- InAsSe (001) surface (space group Pnma), terminated by Se over In, from the bulk band edges: r2SCAN+rVV10 IP 5.27 eV
- Ta3SBr7 (space group Cm), O on Br's site, site 4b at 0.18 0.25 0.27, in the growth that favours it most: r2SCAN+rVV10 with HSE06 band edges ΔHf (EF = E_VBM + Eg/2) 0.74 eV
- RbCaFe4As4 (space group P4/mmm), As migration by the interstitial mechanism, path: the easiest: r2SCAN on a learned potential's paths diffusion barrier 0.89 eV
- Sb2S2.25Se0.75 (space group Pnma), randomly substituted solid solution: r2SCAN+rVV10 atomic volume 25.6 Å3/atom
- Li2Ba2SbAs (space group P-6m2), Mg on Li's site, site 1d at 1/3 2/3 0.5, in the growth that favours it most: r2SCAN+rVV10 with HSE06 band edges (remark: further charges may be stable) ΔHf (EF = E_VBM + Eg/2) 0.17 eV
- Nb2S9 (01-1) surface (space group P-1), terminated by 3 S over S: r2SCAN+rVV10 surface formation energy 0.14 J/m^2
- Mg0.625Zn0.375Se (space group P63mc), random alloy: HSE computed band gap Eg 3.17 eV
- fresnoite-type Ba2TiGe2O8 (110) surface (space group P4bm), terminated by half a plane of O over Ti2O2, from the bulk band edges: HSE IP 8.62 eV
- Ba2SrCaSe4 (20-1) surface (space group P2/m), terminated by half a plane of SrCa over Se, from the bulk band edges: HSE IP 4.36 eV
- diamond cubic Si (space group Fd-3m), B on Si's site next to interstitial Na: HSE binding energy of the complex for (B(Si)-Na(i))^0 formed from B(Si)^- + Na(i)^+ (positive = bound) 0.28 eV
- MgCdZn2Se4 (space group I-42m), Li(Zn) defect: r2SCAN+rVV10 with HSE06 band edges (remark: further charges may be stable) E_ZPL (electron capture, initial charge 0) 2.07 eV
- FeSi-type AuBe (110) surface, terminated by half a plane of Be over Be: r²SCAN electron work function 4.68 eV
- Sc2Ru5GaSi2 (space group P4/mbm), dilute Sb impurity: r²SCAN (remark: it replaces Ga; with a chemical potential of -1.02 eV for the replaced atom) heat of solution with respect to the pure elemental solute -1.21 eV
- Ni3Pt4Sn (space group I4/mmm), (101) surface, ending in Pt over Sn: r²SCAN electron work function 4.67 eV
- Ir3Si5 (space group P2_1/c): r²SCAN atomic volume 14.8 Å3/atom
- Sb2S3 (001) surface (space group P-1), terminated by S over S and Sb, from the bulk band edges: HSE CBM depth below vacuum 3.45 eV
- Ag2ZnAlF7 (110) surface (space group Imma), terminated by half a plane of F over F and F, from the bulk band edges: r²SCAN CBM depth below vacuum 4.67 eV
- AgHg2AlS4 (space group I-42m), V(S) defect, in the growth that favours it most: r2SCAN with HSE06 band edges (remark: further charges may be stable) E_f(q = +2, EF = E_VBM) -0.30 eV, E_f(q = 0, EF = E_VBM) 1.40 eV
- ZnPt3O6 (space group Cmmm): r²SCAN energy above the convex hull 0.0 meV/atom, cohesive energy (E_coh) 4.41 eV/atom, mass density 11.06 g/cm³, spin-orbit-corrected formation energy per atom -0.865 eV/atom
- YCuSe2 (space group C2/m), V(Y) defect, in the growth that favours it most: r2SCAN with HSE06 band edges ΔHf (EF = E_VBM + Eg/2) 0.98 eV
- Tm3FeSi3 (space group C2/m), Fe–Si exchange defect, charge: 0: r²SCAN antisite pair formation energy (nearby sites) 1.79 eV
- GdH3 (10-10) surface (space group P-3c1), terminated by GdH3 over H, from the bulk band edges: r²SCAN CBM depth below vacuum 2.44 eV
- CaGeO3 wollastonite (space group P-1), Sb on Ge's site, site 2i at 0.23 0.11 0.32: HSE emission linewidth at 300 K for hole capture by the 0 charge state 0.84 eV
- α-Al2O3 (space group R-3c), (C(O) + C(O)) complex: HSE (remark: a level of C_O–C_O may be missing) metastable trap level Et − Ev (3+/2+) 0.72 eV, metastable trap depth Ec − Et (3+/2+) 7.39 eV, metastable trap level Et − Ev (2-/3-) 6.26 eV, metastable trap depth Ec − Et (2-/3-) 1.84 eV